First-principles data

AlInCu2Pt2Ti2 in P-4m2 by HISS -> density of electronic states g(E) within roughly 0.4 eV on either side of the Fermi level 0.254 states/eV per atom
Sn2Cu4AgPd in Pm by hybrid DFT (HSE06) -> density of electronic states g(E) within roughly 0.4 eV on either side of the Fermi level 0.250 states/eV per atom
ZrO2 in Pca21, Cu substituting for Zr, 1 in 8 by DFT (PBEsol) -> total magnetization of the cell 1 μB, highest spin moment of any atom 0.301 μB
Ru2NiAgAl6 in Amm2 by hybrid DFT (HSE06) -> density of electronic states g(E) within roughly 0.4 eV on either side of the Fermi level 0.129 states/eV per atom
AlGa2InS6 in C2/c, neutral In interstitial, 40-atom supercell by vdW-DF -> calculated widest gap in the density of states around EF 0.760 eV, calculated E_LUMO − E_HOMO 0.000 eV
ScNaRb2Br6 in I4/m, S dopant on a Br site (2-fold site), 1 of 30 replaced by r2SCAN+rVV10 -> total magnetization of the cell 1 μB, highest spin moment of any atom 0.613 μB
Hg3CdTe4 in P-4m2, In dopant on a Hg site (site 2 of 2), 1 of 12 replaced by DFT (LDA) (remark: doubtful: it includes the strain energy of another functional's geometry) -> ΔE_sub 0.2 eV
PtTe2 in P-3m1, Ta dopant on a Pt site, 1 of 9 replaced by TASK -> density of electronic states g(E) within roughly 0.4 eV on either side of the Fermi level 0.378 states/eV per atom
Ga5PAs3Sb in R3m, Te dopant on an As site (site 1 of 3), 1 of 12 replaced by MACE-MPA-0 (machine-learned potential) -> ΔE_sub 0.3 eV
NiMo3B3 in Cmcm, Ta dopant on a Mo site (15-fold site), 1 of 18 replaced by hybrid DFT (HSE06) -> density of electronic states g(E) within roughly 0.4 eV on either side of the Fermi level 0.263 states/eV per atom
ZrGe in Cmcm, (010) surface, 20.1 Å film by DFT (r2SCAN) -> calculated band gap 0.0 eV; vs experiment: bulk ZrGe (Pnma): band gap = 0 eV (metallic, no gap)
InMgSr3(001) in Cmcm, 11.5 Å slab by r2SCAN+SOC -> density of electronic states g(E) within roughly 0.2 eV on either side of the Fermi level 0.661 states/eV per atom
OsLi2Cl6 in R-3, 2D form, 2 ML by hybrid DFT (HSE06) (remark: doubtful) -> electron affinity (EA) 5.8 eV
SnIn2TeO8 in Cmmm by r2SCAN-L -> calculated lowest direct band-gap energy E_dir 1.090 eV
Ti2VO6 in P42/mnm, neutral H interstitial, 36-atom cell by r2SCAN0 (remark: doubtful) -> calculated widest gap in the density of states around EF 2.207 eV
AgSr2O2Br(11-20) in R-3m, 6.0 Å slab by DFT (PBEsol) -> surface energy γ 0.7 J/m2
AgHS in Aem2, 2D form, number of layers: 1 by r2SCAN+D3(BJ) -> cleavage energy 0.3 J/m2
wurtzite BP in P6_3mc, Sn dopant on a B site, dopant: Sn, 6.25% by DFT (r2SCAN) -> unit-cell parameter a 3.262 angstrom, unit cell dimension c 5.368 angstrom, average distance from the dopant site to its 4 nearest neighbors 2.371 angstrom, change in cell volume per atom 5.795 %
Ir4MnTa3 in Cmmm by DFT (r2SCAN) -> volume 15 A^3/atom
SnPd6Te2 in P-62m by SevenNet-l3i5 (machine-learned potential) -> single-crystal elastic constant C44 18.66 GPa, Poisson's ratio (Voigt–Reuss–Hill average) 0.430, isotropic aggregate VP 3.880 km/s, vt (polycrystal) 1.361 km/s, ΘD (elastic) 176.0 K
Al11Hf5 in P4mm, Zn dopant on an Al site (site 2 of 7), 1 of 22 replaced by DFT (PBEsol) -> density of electronic states g(E) within roughly 0.4 eV on either side of the Fermi level 0.368 states/eV per atom
C54-TiSi2(110), 4.1 Å slab by PET-OMat-S (machine-learned potential) -> surface energy γ 2.0 J/m2
BiSeI in P2_1/m, 2D form, 3 ML by HSE06+D3 -> cleavage energy 0.2 J/m2
Pt3Ni5Zr in Imm2 by SevenNet-0 (machine-learned potential) -> ΔHf -0.3 eV per atom